Computed values

A C atom (bonded to H and 2 C; one of 5 alike) of intact adsorbed aniline on uncovered (100) face of Si0.5Ge0.5, reconstructed into asymmetric dimers with primitive (2×2) periodicity (areal coverage of 0.82 per square nanometer) was studied in r²SCAN ΔSCF on r²SCAN+rVV10 geometries (remark: not checked against measurements; one random arrangement of the alloy; less sure, as electrons probably drifted into a level that the hole pulls down), where its core-level C 1s binding-energy shift (relative to C bonded to H and 2 C in gaseous aniline, a mean over 5 such atoms) equals 0.16 eV and its final-state (screening) part of the C 1s shift (relative to C bonded to H and 2 C in gaseous aniline, a mean over 5 such atoms) equals -1.51 eV.
An O atom (neighbours Ga at 1.86 Å (which has 4 O), Ga at 1.92 Å (4 O), Ga at 1.95 Å (3 O); 2.98 Å from the defect) at an O vacancy (charge 0; the missing O was bonded to 2 Ga and 1 Zn; nearest metals Ga at 1.6 Å, Ga at 1.7 Å, Zn at 1.8 Å, Ga at 3.7 Å and Zn at 3.9 Å) in amorphous In-Ga-Zn oxide (In:Ga:Zn = 1:3:2) (1 eV broadening, energy scale calibrated to ZnO's measured peak) was studied in r²SCAN with a full core hole (remark: not checked against measurements; a learned potential made the glass), where its peak cross-section of the O K-edge absorption (1st of 3 peaks) equals 1.00 Mb, its peak cross-section of the O K-edge absorption (2nd of 3 peaks) equals 1.05 Mb and its peak cross-section of the O K-edge absorption (3rd of 3 peaks) equals 0.40 Mb.
An O atom (of a hydroxyl; neighbours Zn at 2.01 Å (which has 4 O), Zn at 2.01 Å (4 O), Zn at 2.04 Å (4 O); H at 0.977 Å; 0.98 Å from the defect) at interstitial H (charge +1; as a hydroxyl; nearest metals Zn at 2.4 Å, Zn at 2.5 Å, Zn at 2.6 Å, Zn at 2.6 Å and Ga at 2.8 Å) in gallium zinc oxide (amorphous, 1 Ga per 5 Zn) was studied in LAK on r²SCAN geometries (remark: such values missed their lab check; a learned potential made the glass), where its quadrupole coupling C_Q of ¹⁷O equals -5.87 MHz and its field-gradient asymmetry η equals 0.19.
Within r²SCAN ΔSCF on HSE06 geometries, a C atom (bonded to 3 Si at 1.87 to 2.00 Å and 1 P at 1.90 Å; bonded to the added P; 1.3 Å into the 4H-SiC from the interface at the Si face (0001) of 4H-SiC) at a Si dangling bond (backed by three C) with P in place of the Si (charge 0; 0.5 Å into the 4H-SiC from the interface at the Si face (0001) of 4H-SiC) in a stack of atomistic model 3 of SiO2 on the basal planes of 4H-SiC (remark: atoms' shifts narrowly missed their lab check; one small model of the interface) is found to have a core-level C 1s binding-energy shift (relative to the same atom without the defect) of 0.33 eV.